First-principles data

1. monoclinic Cr2Ta2C3 (chromium tantalum carbide) [C2/m], under biaxial strain of +3% in the (010) plane, other dimensions fixed: GGA-PBEsol (remark: without LO-TO splitting) highest Γ-point phonon frequency 696 cm^-1
2. tetragonal AgSc2AsSe2 [I-4m2]: MS0 atomic volume 28.1 Å³ per atom